We ran DFT-LDA on Heusler Co2FeIn [Fm-3m] and found that its ΘD (elastic) is 384.4 K. When Cu2Nb [P6/mmm] is calculated with GGA-PBEsol, the ΘD (elastic) is 440.9 K. When SnMg3SrN4 [Cm] is calculated with r²SCAN, the ΘD (elastic) is 490.2 K. We ran GGA-PBEsol on ordered YGa0.5Al0.5 [P4/mmm] and found that its ΘD (elastic) is 310.3 K. We ran r²SCAN on CdAg2SiSSe3 [Cm] and found that its ΘD (elastic) is 196.7 K. We ran GGA-PBEsol on GaIn2BP4 [I-42m] and found that its ΘD (elastic) is 397.5 K. We ran GGA-PBEsol on AgNbHf [I4mm] and found that its ΘD (elastic) is 203.6 K. We ran GGA-PBEsol on LiMgAg2Au3 [C2] and found that its ΘD (elastic) is 205.0 K.